ωB97M-V//ωB97X-D3(BJ) run on gas-phase protolysis MoO2Br2 + CH3CH(CH3)OH → MoO2(CH3CH(CH3)O)Br + HBr (remark: this method missed its lab check on transition metals' reaction enthalpies) finished: ΔH of reaction at 298 K = -2.7 kJ/mol, Gibbs free energy of reaction at 100 °C and 1 bar = 8.2 kJ/mol, Gibbs free energy of reaction at 200 °C and 1 bar = 11.7 kJ/mol, Gibbs free energy of reaction at 300 °C and 1 bar = 15.1 kJ/mol, Gibbs free energy of reaction at 400 °C and 1 bar = 18.6 kJ/mol